Simulation summary

Task: estimate the r2SCAN+rVV10 result for Fe at the Pt position (Fe(Pt)) (next to 6 Zn) in La2Pt5Zn5 (Pmmm) (site fraction 1/10).
Answer: electronic DOS in a window of about ±0.4 eV centered on the Fermi energy 0.483 states/eV per atom, near-E_F spin polarization -8.34 %, total spin magnetic moment of the cell 3.04 Bohr magnetons and maximum atom-resolved spin moment 3.155 Bohr magnetons

Task: estimate the HSE06 result for V4AlC2 (Cmcm).
Answer: electronic DOS in a window of about ±0.4 eV centered on the Fermi energy 0.382 states/eV per atom

Task: estimate the OFR2 result for Au at the In position (Au(In)) in A15 Nb3In (with 25% gold).
Answer: electronic DOS in a window of about ±0.4 eV centered on the Fermi energy 1.231 states/eV per atom

Q: What does revTPSS give for Co at the Ni position (Co(Ni)) (site 1 of 3) in Ni7Ge (P-6m2) (with 7.14% cobalt)?
A: The electronic DOS in a window of about ±0.4 eV centered on the Fermi energy is 1.230 states/eV per atom, the near-E_F spin polarization is -46.71 %, the total spin magnetic moment of the cell is 6.753 Bohr magnetons and the maximum atom-resolved spin moment is 1.875 Bohr magnetons.